Calculated properties

Within vdW-DF, hexagonal boron nitride (+1.5% isotropic strain within the (0001) plane) (remark: doubtful) is found to have a hole conductivity effective mass (directional harmonic mean) of 0.999 m_e.
Within PBE, trigonal ordered Mg₀.₅Zn₀.₅O in No. 156 ([0001] axis strained by +2%, remaining dimensions unchanged) is found to have a hole conductivity effective mass (directional harmonic mean) of 0.957 m_e.
Within PBEsol, orthorhombic Mg₃Hf₂O₇ in No. 36 (remark: doubtful) is found to have a hole conductivity effective mass (directional harmonic mean) of 2.460 m_e.
trigonal BaMg₂P₂ in No. 164 was studied in r2SCAN, where its hole conductivity effective mass (directional harmonic mean) equals 0.374 m_e.